- amorphous In-Ga-Zn oxide (In:Ga:Zn = 2:1:2), O atom (bonded to 1 Ga and 2 Zn at 1.86 to 1.94 Å), defect-free, quenched sample 5: HSE06 on r²SCAN geometries (remark: such values missed their lab check; a learned potential made the glass) C_Q (e²qQ/h) of ¹⁷O 4.23 MHz
- diamond (C), point defect Ag_C, total magnetic moment 2 μB for q = +1 and 3 μB for q = 0: HISS (remark: the spin is unsure; this method missed its lab check) (0/+) charge transition level above the VBM 1.66 eV, (0/+) charge transition level below the CBM 4.36 eV
- h-BN [P63/mmc], Si on B's site next to a vacancy of B, at the measured lattice, charge 0, atom: N with 2 N at 1.40 to 1.46 Å and 1 Si at 1.85 Å, part of the defect: r2SCAN ground-state Bader charge of N -0.62 e, Δq_Bader(N) relative to the pristine bulk 1.60 e
- GaAs(110) surface without adsorbates, reaction SiH4(g) → SiH3* + H* (dissociative adsorption; SiH3 goes to the As atom and H to the Ga atom) at two top atoms that face each other across a trough (bare Ga and bare As), A = 1.35 nm² per surface cell: HSE06-D3(BJ)//r²SCAN+rVV10 (remark: r2SCAN+rVV10 missed its lab check on barriers) E_a (relative to the adsorbed state) 0.47 eV, E_TS relative to separated reactants 0.01 eV, backward reaction barrier 0.43 eV, energetic span of the reaction path (largest rise from any state to a later one) 0.47 eV
- reaction Mo((CH3)3CN)2(N(CH3)2)2* → Mo((CH3)3CN)2(CH3NCH2)(N(CH3)2)* + H* on Si-terminated Mo3Si(110): RPBE//rev-vdW-DF2 (remark: this method puts whole depositions too far uphill) ΔE of reaction with adsorbates at infinite separation 0.16 eV
- pristine GaN(101̄0), F atom (bonded to Si, and to Ga of the surface; F-Si 1.92 Å, F-surface Ga 1.92 Å) of intact adsorbed SiF4, surface coverage 1.01 nm⁻²: r²SCAN on r²SCAN+rVV10 geometries (remark: partly dissociated, with a bond stretched by over 18%) Bader charge on F in the ground state -0.80 e, net Bader charge of the core-ionized fluorine atom, core-hole charge included -0.04 e, extra electrons in the adsorbate's Bader volumes with the core hole relative to the ground state (overestimate of charge transfer) 0.21
- the reaction Mo(PhEt)2* → Mo(PhEt)* + PhEt* on Mo(110) precovered with 0.6 PhEt per nm², 1.75 nm² cell, PhEt: ethylbenzene: harmonic transition-state theory on RPBE//rev-vdW-DF2 (remark: the path may rise further; only an estimate, as no saddle converged; may be too fast, as any rise to the separated fragments isn't counted; the reactant is unbound in this method, so this means little) 200 °C forward rate constant, log10(k/s⁻¹) 0.1, 300 °C forward rate constant, log10(k/s⁻¹) 2.3, 400 °C forward rate constant, log10(k/s⁻¹) 3.9
- GaSb(110) surface without adsorbates, reaction Si2H6(g) → SiH3* + SiH3* (dissociative adsorption; SiH3 goes to the Sb atom and SiH3 to the Ga atom) at two bonded surface atoms (bare Ga and bare Sb), A = 1.58 nm² per surface cell: transition-state theory on r²SCAN+rVV10 (remark: this method missed its lab check on barriers) log10 of the rate in s⁻¹ per unoccupied site for gas-phase reactant at 1 Torr crossing the barrier at 400 °C -5.8, log10 of the rate in s⁻¹ per unoccupied site for gas-phase reactant at 1 Torr crossing the barrier at 550 °C -4.3, log10 of the rate in s⁻¹ per unoccupied site for gas-phase reactant at 1 Torr crossing the barrier at 700 °C -3.3, log10 of the rate constant in s⁻¹ from the adsorbed state at 400 °C 1.0, log10 of the rate constant in s⁻¹ from the adsorbed state at 550 °C 3.1, log10 of the rate constant in s⁻¹ from the adsorbed state at 700 °C 4.5
- an O vacancy with added 2 F near the interface of amorphous HfO2 on amorphous Al2O3, 0.1 Å into the amorphous Al2O3 from interface 1: r2SCAN (remark: one site in one model; the defect moves or rebonds away from this site; a lower structure may be missing; includes a wider rearrangement of the stack; its depth differs with its charge; not checked against measurements) E_reaction (passivation, F₂ reservoir) at E_F = E_midgap of amorphous HfO₂, negative for exothermic -8.27 eV, energy of the passivation reaction with 2 HF that releases H₂ (negative = exothermic), E_F at midgap of amorphous HfO₂ -2.64 eV
- regular O atom near the interface of Si₄O₅N₂ on Si(001), 0.5 Å into the amorphous Si4O5N2 from interface 2, total charge +1, reaction: H in a bond of the channel → H on the interface's O: r²SCAN + harmonic transition-state theory (remark: one path at one site in one model; only H's modes are counted; no tunnelling; not checked against measurements) k_f,H/k_f,D at 125 °C 2.3, k_f,H/k_f,D at 400 °C 1.8, reverse H/D kinetic isotope effect at 125 °C 4.4, reverse H/D kinetic isotope effect at 400 °C 2.4
- indium zinc oxide (amorphous, 1 In per 2 Zn), Zn atom (bonded to 4 O at 1.92 to 2.09 Å), pristine, quenched model 6: HSE06 on r²SCAN geometries (remark: such values missed their lab check; a learned potential made the glass) ⁶⁷Zn quadrupolar coupling constant C_Q -24.8 MHz
- gas-phase dissociative electron attachment e⁻ + FeCpEt(CO)2 → FeCpEt(CO)⁻ (rearranged) + CO: B2GP-PLYP-D3(BJ)//ωB97X-D3(BJ) (remark: not checked against measurements; the double hybrid and the other functionals disagree; spin-contaminated) 0 K thermochemical threshold energy 1.62 eV
- α-Al₂O₃, (Y_Al + C_O) complex, minimum-energy configuration at every charge state: HSE06 (remark: the supercell may bias an open shell's anisotropy; not checked against measurements) change in defect formation energy at -1.5% volumetric strain under hydrostatic deformation, charge state 0 441 meV, change in defect formation energy at +1.5% volumetric strain under hydrostatic deformation, charge state 0 -432 meV, ΔE_form (-2% biaxial strain, (001) plane, q = 0) 1063 meV, ΔE_form (+2% biaxial strain, (001) plane, q = 0) -1030 meV, ΔE_form (-1% strain, uniaxial stress ∥ [100], q = 0, most stable orientation) 151 meV, ΔE_form (+1% strain, uniaxial stress ∥ [100], q = 0, most stable orientation) -220 meV
- Hf(NH2)CpCl2 adsorbed on Hf/N-terminated HfN(100): rev-vdW-DF2 (remark: this method missed its lab check) formation energy relative to Hf(s), CH₄(g), HCl(g), NH₃(g) and H₂(g) -2.38 eV
- wurtzite AlN [P63mc], Ir on Al's site, charge 0, spin 1, about C3v symmetry, nucleus: N with 3 Al at 1.90 Å and 1 Ir at 2.06 Å, 2.06 Å from the atom with the most spin: PBEsol on HSE06 geometries a_iso(¹⁴N) -0.42 MHz, ¹⁴N dipolar HFCC A_dip (A∥ = A_iso + 2A_dip) -0.61 MHz, C_Q(¹⁴N) 3.12 MHz, integrated spin magnetization in the atom's Voronoi volume 0.045 electrons
- bare (1̄11) surface of monoclinic HfO₂, Cl atom (in C2H6ClSi; bonded to Si, and to Hf of the surface) of reacted SiMe2Cl2 (split into C2H6ClSi (on Hf and O) and Cl (on Hf)), surface coverage 0.76 nm⁻²: HSE06 ΔSCF on r²SCAN+rVV10 geometries (remark: its lab check passed, but had no case like this; other products may be lower) Cl 2p3/2 BE (vs. E_vac of the adsorbate-free surface, one-point calibration to experiment) 205.26 eV
- Si₀.₅Ge₀.₅(100) with every Si–Ge dimer saturated by OH (on Si) and H (on Ge), adjacent dimers in a row oppositely oriented, C atom (in CO; bonded to O, and to Si and Ge of the surface) of reacted CO (inserted into a surface Ge-Si bond), surface coverage 0.82 nm⁻²: r²SCAN+rVV10 (remark: one random arrangement of the alloy; other products may be lower) r(C-O) 1.22 Å, adsorbate–substrate bond distance d(C–Si) 1.94 Å, adsorbate–substrate bond distance d(C–Ge) 2.03 Å, height above the topmost non-hydrogen atom of the adsorbate-free surface -0.5 Å
- a 5-atom Mo cluster on bare IrO2(110), lowest flat-lying form: r²SCAN+rVV10 (remark: the thin slab distorts) min. d(Mo–Mo), intracluster 2.30 Å, distance to the nearest surface O atom 1.94 Å, total Bader charge of the cluster 4.16 e, total Hirshfeld spin moment of the cluster 3.2 Bohr magnetons, adhesion energy from a single-point free-cluster reference at the supported geometry (positive if bound) 18.49 eV
- hydroxylated ZnO(101̄0) surface of wurtzite with 3.0 terminal OH, 3.0 bridging OH and 3.0 H₂O molecules per nm², C atom (in C2H5Zn; bonded to 2 H, C and Zn) of the adsorbed product of the step O-H* + ZnEt2 → O-ZnEt* + C2H6, surface coverage 0.75 nm⁻²: r²SCAN on r²SCAN+rVV10 geometries (remark: the product may have lower forms) Bader charge on C in the ground state -0.20 e, net Bader charge of the core-ionized carbon atom, core-hole charge included -1.13 e, extra electrons in the adsorbate's Bader volumes with the core hole relative to the ground state (overestimate of charge transfer) 0.19
- bare, unpassivated (101) surface of the anatase polymorph of TiO₂, Si atom (in Cl3Si; bonded to 3 Cl, and to O of the surface) of reacted SiCl4 (split into Cl3Si (on O and Ti) and Cl (on Ti)), surface coverage 0.86 nm⁻²: r²SCAN ΔSCF on r²SCAN+rVV10 geometries (remark: its lab check passed, but had no case like this; other products may be lower) Si 2p3/2 BE (vs. E_vac of the adsorbate-free surface, one-point calibration to experiment) 108.84 eV
- reaction Si₃H₈* → SiH₃SiH₂SiH₂* + H* on Si-terminated TaSi₂(101̄2) precovered with 7.9 CH₃O per nm², in-plane cell area 1.53 nm²: harmonic transition-state theory on rev-vdW-DF2 (remark: this method missed its lab check on clean surfaces' barriers; the layer has a lower arrangement that the search missed; the surface itself rearranges; counts from the reactant's rearranged layer; the top may be too high, as its layer is in a higher form than the reactant's; the search may have missed a lower arrangement of the layer; may include a further rebuilding of the surface; getting through the layer probably has a higher barrier) log10 of the probability of reaction per impinging gas molecule at 300 °C, provided the layer does not block it -12.8
- monoclinic Ga₂O₃, (Hᵢ + V_Ga) complex, Ga site type: 4 × O at mean 1.84 Å, spin polarization 1 μB at q = +1 and 2 μB at q = 0, metastable minimum used for q = +1: HSE06 (remark: may be a broken-symmetry spin state; one charge is never the lowest (negative U); the spin is unsure; such values missed their lab check) emission FWHM at 0 K for electron capture in charge state +1 0.51 eV
- H at the Σ27 (115)[1-10] symmetric tilt grain boundary in fcc Cu, interstitial, 1.0 solute atoms per nm²: r²SCAN + Landauer transport (remark: this method missed its lab check on pure metals' clean boundaries; may depend on the cell's size; may not be converged; the boundary changed form in its last relaxation) segregation-induced change in GB specific resistance 0.024 fΩ m², area-specific resistance 0.146 fΩ m², 1 − T̄ (T̄ = mean electron transmission probability) 14.1 %, conductance per area from the Landauer formula 0.9702 ×10¹⁵ S/m²
- reaction Ni(Cp)* → Ni* + (Cp)* on Ni/Si-terminated NiSi(111) precovered with 10.4 O per nm², in-plane cell area 1.16 nm²: RPBE//rev-vdW-DF2 (remark: the surface itself rearranges; the layer rearranges into a lower form than its reference; an adsorbed state may be short-lived; the layer has a lower arrangement that the search missed; the saddle has no imaginary mode on a rigid slab; counts from the reactant's rearranged layer; the top may be too high, as its layer is in a higher form than the reactant's; the search may have missed a lower arrangement of the layer; may include a further rebuilding of the surface) transition-state energy relative to the adsorbed reactant 0.28 eV